We ran HSE06-D3(BJ)//r2SCAN+rVV10 on the etch step F2(g) → F (on a further Si) + F (on a further Si and a further Si), with the surface's Si-Si parted (the first reaction of F2 near the Si-Si dimer bond of (*Ge)2(*SiF)SiF; Ge in place of two of the site's Si neighbours) on F-terminated Si(100)-(2×1), one F per dimer atom (1.18 nm^2 surface supercell) (remark: not checked against measurements) and found that its adsorption energy before reaction (negative if bound) is -0.02 eV and its reaction energy (from the separated reactants to the product) is -5.60 eV. When the reaction O-HfCl3* + iPrOH → O-HfCl2(OiPr)* + HCl (co-reactant's ligand exchange; following O-H* + HfCl4 → O-HfCl3* + HCl; the grafted Hf is bonded to one O and one OH of the surface) on OH-terminated α-cristobalite SiO2(101), 4.9 single SiOH/nm² (periodic surface cell, 1.63 nm²) is calculated with HSE06-D3(BJ)//r2SCAN+rVV10 (remark: not checked against measurements), the adsorption energy before reaction (negative if bound) is -1.18 eV, the reaction energy (from the separated reactants to the separated products) is 0.05 eV, the reaction energy (from the separated reactants to the separated products, at the best site found) is -0.08 eV, the reaction energy (from the separated reactants to the adsorbed products, before desorption) is -0.27 eV and the desorption energy of the gaseous product is 0.32 eV. We ran RPBE//r2SCAN+rVV10 on the etch step (*N)2(*NH)SiCl + HF(g) → (*N)2SiClF···*NH2 (HF adding across the Si-N back bond (to *NH)) on (0001) face of beta-Si3N4 carrying 6.0 NH2 and 6.0 NH groups per square nanometer (supercell cross-section 1.50 nm²) (remark: not checked against measurements) and found that its adsorption energy before reaction (negative if bound) is -0.42 eV, its reaction energy (from the separated reactants to the product) is 0.78 eV and its reaction energy (from the separated reactants to the product, at the best site found) is 0.72 eV. We ran RPBE//r2SCAN+rVV10 on the etch step SF4(g) → F (on 1 Ge) + SF3 (on 1 Ge) (SF4 breaking its S-F bond) on (100)-oriented germanium with a bare surface of tilted dimers in p(2×2) periodicity (supercell cross-section 1.28 nm²) (remark: not checked against measurements) and found that its adsorption energy before reaction (negative if bound) is 0.18 eV and its reaction energy (from the separated reactants to the product) is -1.98 eV. When the reaction O-H* + TiCl4 → O-TiCl3* + HCl (first ligand exchange) on hydroxylated α-Al2O3(0001) with 15.3 bridging OH/nm² (periodic surface cell, 1.37 nm²) is calculated with r2SCAN+rVV10 (remark: not checked against measurements), the adsorption energy before reaction (negative if bound) is -1.00 eV, the reaction energy (from the separated reactants to the separated products) is -0.28 eV, the reaction energy (from the separated reactants to the separated products, at the best site found) is -1.33 eV, the reaction energy (from the separated reactants to the adsorbed products, before desorption) is -0.85 eV and the desorption energy of the gaseous product is 0.57 eV. When the reaction AsH3(g) → AsH2* + H* (dissociative adsorption) at the two atoms of one dimer (bare Ge and bare Ge) on otherwise H-covered Si(001)-2×1 (2.36 nm² cell) is calculated with HSE06-D3(BJ)//r2SCAN+rVV10 (remark: not checked against measurements), the adsorption energy before reaction (negative if bound) is -0.94 eV and the reaction energy (from the separated reactants to the product) is -2.14 eV. When the reaction H(g) + SiH2Cl* → SiH2* + HCl(g) (abstraction by a radical) at a surface C atom on otherwise H-terminated 4H-SiC(000-1) (one C neighbour carrying H, 0.98 nm² slab cell) is calculated with HSE06-D3(BJ)//r2SCAN+rVV10 with a ωB97M-V cluster correction (remark: not checked against measurements), the adsorption energy before reaction (negative if bound) is -0.01 eV, the reaction energy (from the separated reactants to the separated products) is 0.36 eV, the reaction energy (from the separated reactants to the adsorbed products, before desorption) is 0.20 eV and the desorption energy of the gaseous product is 0.16 eV. When the reaction Ga(C2H5)3(g) → Ga(C2H5)2* + C2H5* (dissociative adsorption; Ga(C2H5)2 goes to the N atom and C2H5 to the Al atom) at two bonded surface atoms (bare Al and bare N) on clean AlN(10-10) surface (periodic surface cell, 1.23 nm²) is calculated with ωB97M-V//r2SCAN+rVV10 (remark: not checked against measurements), the adsorption energy before reaction (negative if bound) is -2.72 eV and the reaction energy (from the separated reactants to the product) is -3.00 eV. When the etch step Cl2(g) → Cl (on 1 Mg) + Cl (on 1 O) (Cl2 breaking its Cl-Cl bond) on unpassivated MgO(100) surface (supercell cross-section 1.41 nm²) is calculated with HSE06-D3(BJ)//r2SCAN+rVV10 (remark: not checked against measurements), the adsorption energy before reaction (negative if bound) is -0.64 eV and the reaction energy (from the separated reactants to the product) is -0.12 eV. We ran HSE06-D3(BJ)//r2SCAN+rVV10 on the ligand transfer F* + SiCl2(CH3)2 → Cl* + SiFCl(CH3)2, which hands Cl to a top In atom (originally bonded to 6 F) on InF3(01-12) (1.17 nm² cell) (remark: not checked against measurements) and found that its adsorption energy before reaction (negative if bound) is -0.49 eV, its reaction energy (from the separated reactants to the separated products) is -0.81 eV, its reaction energy (from the separated reactants to the adsorbed products, before desorption) is -1.25 eV and its desorption energy of the gaseous product is 0.43 eV. We ran RPBE//r2SCAN+rVV10 on the reaction O-AlMeCl* + H2O → O-AlCl(OH)* + CH4 (co-reactant's ligand exchange; following O-H* + AlMe2Cl → O-AlMeCl* + CH4; the grafted Al is bonded to one O and one OH of the surface) on amorphous InGaZnO4 surface bearing 6.9 OH groups per nm² (periodic surface cell, 1.16 nm²) (remark: not checked against measurements; one patch of a glass that a learned potential made) and found that its adsorption energy before reaction (negative if bound) is -0.27 eV. When the ligand transfer F* + AlH(CH3)2 → H* + AlF(CH3)2, which hands H to a top Ga atom (originally bonded to 3 F and 2 O) on (010) surface of fluorinated β-Ga2O3, 11.6 F atoms/nm² (1.37 nm^2 surface supercell) is calculated with RPBE//r2SCAN+rVV10 (remark: not checked against measurements; the surface is metastable, as it has a lower form), the adsorption energy before reaction (negative if bound) is -1.55 eV, the reaction energy (from the separated reactants to the separated products) is -1.62 eV, the reaction energy (from the separated reactants to the adsorbed products, before desorption) is -1.07 eV and the desorption energy of the gaseous product is -0.55 eV. When the reaction O-H* + GaEt3 → O-GaEt2* + C2H6 (first ligand exchange) on hydroxylated cubic bixbyite In2O3(111) with 3.4 bridging OH groups per nm² (periodic surface cell, 1.78 nm²) is calculated with rev-vdW-DF2//r2SCAN+rVV10 (remark: not checked against measurements), the adsorption energy before reaction (negative if bound) is -1.26 eV, the reaction energy (from the separated reactants to the separated products) is -1.88 eV, the reaction energy (from the separated reactants to the separated products, at the best site found) is -2.01 eV, the reaction energy (from the separated reactants to the adsorbed products, before desorption) is -2.15 eV and the desorption energy of the gaseous product is 0.27 eV. When the ligand transfer O* + Hacac → O-H* + acac*, which hands acac to a top Ti atom (originally bonded to 5 O) on clean anatase TiO2(101) (1.55 nm^2 surface supercell) is calculated with r2SCAN+rVV10 (remark: not checked against measurements), the adsorption energy before reaction (negative if bound) is -1.33 eV and the reaction energy (from the separated reactants to the product) is -1.53 eV. We ran rev-vdW-DF2//r2SCAN+rVV10 on the etch step CHF3(g) → CHF2 (on 1 O and 1 Zr) + F (on 2 Zr) (CHF3 breaking its C-F bond) on clean monoclinic ZrO2(-111) surface (1.33 nm^2 surface supercell) (remark: not checked against measurements) and found that its adsorption energy before reaction (negative if bound) is -0.54 eV and its reaction energy (from the separated reactants to the product) is -2.15 eV. When the etch step *Ga + *NH2 + HF(g) → *Ga-F + NH3(g) (HF turning NH2 into NH3) on GaN(10-10), with one NH2 on each top Ga and one H on each top N (0.99 nm² cell) is calculated with HSE06-D3(BJ)//r2SCAN+rVV10 (remark: not checked against measurements), the adsorption energy before reaction (negative if bound) is -0.58 eV, the reaction energy (from the separated reactants to the separated products) is -0.84 eV, the reaction energy (from the separated reactants to the adsorbed products, before desorption) is -1.26 eV and the desorption energy of the gaseous product is 0.42 eV.